Within HSE06+D3(BJ)-ATM, barium-site strontium in AsBa$_{2}$Br$_{2}$K [Amm2] (1 out of 8) is found to have a calculated widest band gap in the vicinity of the Fermi level of 1.621 eV and a calculated E$_{gap}$ (HOMO-LUMO) of 1.621 eV.
Measurements on undoped AgCl (rock-salt, Fm-3m) find a band gap of 3.3 eV (indirect). Within GGA-PBEsol, Cd substituting for Ag in AgCl [R-3m] (under +2.4% of biaxial strain in the (111) plane, 12.5% Cd) is found to have a calculated widest band gap in the vicinity of the Fermi level of 0.286 eV and a calculated E$_{gap}$ (HOMO-LUMO) of 0.000 eV.